| Formula | Case | Method | Remark | Energy change on moving the solute from a substitutional site in bulk IrAl to the most stable segregation site [eV] |
|---|---|---|---|---|
| Ni substituting for Al at the Σ5 (310)[001] symmetric tilt grain boundary in CsCl-type IrAl | one solute atom per 0.85 nm² | RPBE | not checked against measurements | -0.25 |